DFT results

Q: What does r2SCAN give for interstitially incorporated O close to where the SiO2 film meets the 4H-SiC(11-20) substrate (on the a-SiO2 side, 0.8 Å from interface 1, bonds to Si: 2 at charge 0, 2 at charge -2) (remark: one site in one model; a metastable level in HSE06; includes a wider rearrangement of the stack; its rebonding leaves an atom further out short of a bond; the defect moves or rebonds away from this site; not converged with the cell's size; its depth differs with its charge; the same calculation in HSE06 missed its lab check)?
A: The transition level above valence band of 4H-SiC (-1/-2) is 1.67 eV.